Calculated properties

AgZn₃ [No. 194]; r²SCAN; mean atoms-in-molecules (AIM) basin volume for Ag: 17.9 Å^3; mean atoms-in-molecules (AIM) basin volume for Zn: 13.8 Å^3